compound & space group & functional & remark & cell volume per atom [Å³ per atom] \\
\hline
TiAgAuGa & P4/nmm & DFT (r2SCAN) & - & 16.9 \\
O1 Pr2 S1 Te1 & F222, #22 & SevenNet-l3i5 (machine-learned potential) & - & 25.5 \\
Ge1 N6 Si1 Sr6 & R3, #146 & DFT (r2SCAN) & - & 18.6 \\
ZrMoN2 & Pnma & PET-MAD-S 1.6 (machine-learned potential) & - & 11.0 \\
In1 Sb1 Se1 Te2 & Cm, #8 & rev-vdW-DF2 & - & 30.0 \\
Cs2 Pd1 Se2 & Pbam, #55 & DFT (PBEsol) & - & 31.3 \\
Al2 La1 Pt3 & Cmcm, #63 & DFT (r2SCAN) & - & 18.9 \\
Se1 Te3 Zn4 & Cm, #8 & DFT (PBEsol) & - & 26.5 \\
Bi2 S3 Sb4 Te6 & Cm, #8 & PET-OMat-S+D3(BJ) (machine-learned potential) & - & 29.7 \\
Cu1 Mn2 Pt1 & F222, #22 & DFT (PBEsol) & not the ground state & 13.3 \\
Ba1 O4 Sr1 Zn2 & Amm2, #38 & DFT (r2SCAN) & - & 14.6 \\
Hf1 Ir2 Sc1 & Immm, #71 & MACE-MPA-0 (machine-learned potential) & doubtful: it relaxed to a cell whose proportions differ from the given one's by over 8% & 17.3 \\